In2Al3GaP4Sb2 [Cm] by rSCAN (remark: doubtful: it includes the strain energy of another functional's geometry) → formation energy referenced to the Cm phases of InGa$_{2}$P$_{2}$Sb and InAl$_{2}$P$_{2}$Sb 1.597 meV per atom